{"formula": "GdPtHgZn", "sg": "F4̄3m, #216", "xc": "GGA-PBE", "crystal density [g/cm^3]": 12.50, "average nearest-neighbor distance ⟨d_NN⟩ [Å]": 2.988, "a [Å]": 6.900, "mean bond length between the Zn site and its 8 nearest neighbours [Å]": 2.988}
{"formula": "ordered Mg₀.₅Cd₀.₅O", "sg": "P3m1, #156", "xc": "r²SCAN", "crystal density [g/cm^3]": 5.002, "average nearest-neighbor distance ⟨d_NN⟩ [Å]": 2.023, "a [Å]": 3.394, "c [Å]": 5.615, "mean bond length between the Cd site and its 4 nearest neighbours [Å]": 2.171}
{"formula": "TaMoSe₄", "sg": "P6̄m2, #187", "xc": "rev-vdW-DF2", "crystal density [g/cm^3]": 7.699, "average nearest-neighbor distance ⟨d_NN⟩ [Å]": 2.573, "a [Å]": 3.378, "c [Å]": 12.94, "mean bond length between the Ta site and its 6 nearest neighbours [Å]": 2.592}
{"formula": "Rb2MnHgF6", "sg": "Fm-3m", "xc": "GGA-PBEsol", "crystal density [g/cm^3]": 5.361, "average nearest-neighbor distance ⟨d_NN⟩ [Å]": 2.263, "a [Å]": 8.749, "mean bond length between the Mn site and its 6 nearest neighbours [Å]": 2.010}
{"formula": "GaInB₂N₄", "sg": "P4/mmm, #123", "xc": "GGA-PBEsol", "crystal density [g/cm^3]": 6.018, "average nearest-neighbor distance ⟨d_NN⟩ [Å]": 1.827, "a [Å]": 2.968, "c [Å]": 8.213, "mean bond length between the B site and its 6 nearest neighbours [Å]": 2.093}
{"formula": "ordered Ga₀.₅Al₀.₅N", "sg": "P3m1, #156", "xc": "DFT-LDA", "crystal density [g/cm^3]": 4.882, "average nearest-neighbor distance ⟨d_NN⟩ [Å]": 1.890, "a [Å]": 3.115, "c [Å]": 5.048, "smallest separation between any gallium atom and another atom [Å]": 1.914}
{"formula": "HfNbZr₂S₈", "sg": "C222, #21", "xc": "GGA-PBE", "crystal density [g/cm^3]": 4.321, "average nearest-neighbor distance ⟨d_NN⟩ [Å]": 2.496, "a [Å]": 7.128, "unit-cell edge length b [Å]": 10.75, "c [Å]": 7.124, "mean bond length between the Nb site and its 6 nearest neighbours [Å]": 2.483}
{"formula": "Hf₂ZrGeO₈", "sg": "Amm2, #38", "xc": "GGA-PBEsol", "crystal density [g/cm^3]": 8.355, "average nearest-neighbor distance ⟨d_NN⟩ [Å]": 1.957, "a [Å]": 3.567, "unit-cell edge length b [Å]": 6.868, "c [Å]": 10.53, "mean bond length between the Ge site and its 4 nearest neighbours [Å]": 1.901}
{"formula": "ordered Sc₀.₅Al₀.₅N", "sg": "C2/m, #12", "xc": "GGA-PBE", "crystal density [g/cm^3]": 3.536, "average nearest-neighbor distance ⟨d_NN⟩ [Å]": 1.979, "a [Å]": 10.61, "unit-cell edge length b [Å]": 3.487, "c [Å]": 6.206, "angle between the a and c axes of the conventional cell [degrees]": 125.1}
{"formula": "CuAl₅", "sg": "R3̄c, #167", "xc": "GGA-PBEsol", "crystal density [g/cm^3]": 3.570, "average nearest-neighbor distance ⟨d_NN⟩ [Å]": 2.780, "a [Å]": 4.846, "c [Å]": 27.24, "mean bond length between the Cu site and its 12 nearest neighbours [Å]": 2.789}
{"formula": "AuVCGe", "sg": "R3m, #160", "xc": "GGA-PBEsol", "crystal density [g/cm^3]": 8.389, "average nearest-neighbor distance ⟨d_NN⟩ [Å]": 2.053, "a [Å]": 3.492, "c [Å]": 18.70, "mean bond length between the Au site and its 3 nearest neighbours [Å]": 2.041}
{"formula": "ZnGe2SiO5", "sg": "P3m1", "xc": "rVV10", "crystal density [g/cm^3]": 4.414, "average nearest-neighbor distance ⟨d_NN⟩ [Å]": 1.941, "a [Å]": 2.990, "c [Å]": 15.49, "mean bond length between the Si site and its 6 nearest neighbours [Å]": 1.920}
{"formula": "Sc₂InAlO₆", "sg": "R3, #146", "case": "ordering with R3 symmetry, 54% of pairs unlike", "xc": "DFT-LDA", "crystal density [g/cm^3]": 5.044, "average nearest-neighbor distance ⟨d_NN⟩ [Å]": 1.970, "a [Å]": 5.197, "c [Å]": 27.67}
{"formula": "LiSc", "sg": "Pm3̄m, #221", "xc": "GGA-PBEsol", "crystal density [g/cm^3]": 2.098, "average nearest-neighbor distance ⟨d_NN⟩ [Å]": 2.988, "a [Å]": 3.450, "mean bond length between the Sc site and its 8 nearest neighbours [Å]": 2.988}
{"formula": "beta-MgH₂", "sg": "Pa3̄, #205", "xc": "GGA-PBEsol", "crystal density [g/cm^3]": 1.599, "average nearest-neighbor distance ⟨d_NN⟩ [Å]": 1.956, "a [Å]": 4.782, "smallest separation between any magnesium atom and another atom [Å]": 1.956, "measured": "MgH2 (P42/mnm): density 1.45 g/cm³"}
{"formula": "CdNi₂O₄", "sg": "I4₁/amd, #141", "xc": "GGA-PBEsol", "crystal density [g/cm^3]": 6.470, "average nearest-neighbor distance ⟨d_NN⟩ [Å]": 1.966, "a [Å]": 5.910, "c [Å]": 8.635, "smallest separation between any nickel atom and another atom [Å]": 1.937}